{"formula": "KO3Br", "sg": "R3m", "case": "+2.4% (0001) biaxial strain", "xc": "SevenNet-0 (machine-learned potential)", "strain energy Es [meV per atom]": 3.199, "mean in-plane stress σ∥ (positive = tensile) [GPa]": 1.067}
{"formula": "BN", "sg": "F-43m", "case": "+1% biaxial strain in the (001) plane, other dimensions held", "xc": "PBE+D3(BJ)", "strain energy Es [meV per atom]": 3.280, "mean in-plane stress σ∥ (positive = tensile) [GPa]": 9.332}
{"formula": "cubic Li2S", "case": "+4.5% shear deformation between [110] and [001]", "xc": "PBE", "strain energy Es [meV per atom]": 3.269, "shear component of the stress tensor [GPa]": 1.500}
{"formula": "antifluorite Na2Te", "case": "-2% strain applied along the [001] axis", "xc": "PET-OMat-S (machine-learned potential)", "strain energy Es [meV per atom]": 0.934, "uniaxial stress σ (positive in tension) [GPa]": -0.479}
{"formula": "zinc-blende AlP", "sg": "F-43m", "case": "-1% strain applied along the [111] axis", "xc": "LAK", "strain energy Es [meV per atom]": 1.123, "uniaxial stress σ (positive in tension) [GPa]": -1.723}
{"formula": "B2NP", "sg": "Amm2", "case": "uniaxial [100] strain of -4.5%, laterally clamped", "xc": "r2SCAN+rVV10", "strain energy Es [meV per atom]": 37.04, "uniaxial stress σ (positive in tension) [GPa]": -25.74}
{"formula": "K2NiF4-type Sr2TiO4", "case": "uniaxial [001] strain of -1.5%, laterally clamped", "xc": "PBEsol", "strain energy Es [meV per atom]": 2.705, "uniaxial stress σ (positive in tension) [GPa]": -4.049}
{"formula": "face-centered tetragonal In", "case": "+1.5% (110) biaxial strain", "xc": "r2SCAN", "remark": "doubtful", "strain energy Es [meV per atom]": -0.558}
{"formula": "ordered Mg0.5Zn0.5O", "sg": "P-4m2", "case": "-2% (100) biaxial strain", "xc": "rigid-ion Morse (force field)", "strain energy Es [meV per atom]": 5.772, "mean in-plane stress σ∥ (positive = tensile) [GPa]": -3.790}
{"formula": "beta-Sn", "case": "+0.8% (001) biaxial strain", "xc": "PBE+D3(BJ)", "remark": "doubtful", "strain energy Es [meV per atom]": 0.917}
{"formula": "tetragonal BaO2", "sg": "I4/mmm", "case": "+4.5% shear strain between [110] and [001]", "xc": "r2SCAN", "strain energy Es [meV per atom]": 3.315, "shear component of the stress tensor [GPa]": 1.403}
{"formula": "ordered In0.5Ga0.5N", "sg": "P3m1", "case": "+2.4% (0001) biaxial strain", "xc": "GFN1-xTB (tight binding)", "strain energy Es [meV per atom]": 8.258, "mean in-plane stress σ∥ (positive = tensile) [GPa]": 3.572}
{"formula": "3C-SiC", "sg": "F-43m", "case": "+1.6% strain applied along the [110] axis", "xc": "PET-MAD-S 1.6 (machine-learned potential)", "strain energy Es [meV per atom]": 3.289, "uniaxial stress σ (positive in tension) [GPa]": 6.419}
{"formula": "cubic Rb2S", "case": "+0.8% (001) biaxial strain", "xc": "SevenNet-0 (machine-learned potential)", "strain energy Es [meV per atom]": 0.485, "mean in-plane stress σ∥ (positive = tensile) [GPa]": 0.241}
{"formula": "rock-salt PbTe", "sg": "Fm-3m", "case": "+0.5% (001) biaxial strain", "xc": "PET-OMat-S (machine-learned potential)", "strain energy Es [meV per atom]": 0.546, "mean in-plane stress σ∥ (positive = tensile) [GPa]": 0.485}
{"formula": "zinc-blende GaAs", "sg": "F-43m", "case": "-4.5% biaxial strain in the (001) plane, other dimensions held", "xc": "Tersoff (force field)", "strain energy Es [meV per atom]": 55.07, "mean in-plane stress σ∥ (positive = tensile) [GPa]": -9.615}